Computed values

Crystal  System  Functional  Remark  -1/-2 trap level above the Al$_{0.5}$Ga$_{0.5}$N valence band edge [eV]  (-1/-2) charge transition level below the CBM of Al$_{0.5}$Ga$_{0.5}$N [eV]  -2/-3 trap level above the GaN valence band edge [eV]  (-2/-3) charge transition level below the CBM of GaN [eV]  -2/-3 trap level above the Al$_{0.5}$Ga$_{0.5}$N valence band edge [eV]  (-2/-3) charge transition level below the CBM of Al$_{0.5}$Ga$_{0.5}$N [eV]
V_Al near the Al$_{0.5}$Ga$_{0.5}$N/GaN(0001) interface, with the Al$_{0.5}$Ga$_{0.5}$N pseudomorphic  d = 4.1 Å from interface 1 into Al$_{0.5}$Ga$_{0.5}$N, the Ga face (0001) of GaN against Al$_{0.5}$Ga$_{0.5}$N, 4-fold N coordination  DFT-HSE06  one site in one model; this method missed its lab check  2.08  2.07  2.08  1.13  2.35  1.80